With DD-RSH-CAM, we obtain for a Hf-on-Ge substitution in tetragonal GeO₂ (remark: this charge state isn't settled) a distance from the Hf atom to its nearest neighbour, O (charge +2) of 1.92 Å and a displacement of the Hf atom from the lattice site (charge +2) of 0.50 Å.